## La8AuZn2 in C2/m, (100) surface, 9.0 Å film
r2SCAN meta-GGA results
density of states within about 0.2 eV of the Fermi level: 1.065 states/eV per atom

## La2Pd2Au3 in C2/m
HSEsol results
density of states within about 0.2 eV of the Fermi level: 0.357 states/eV per atom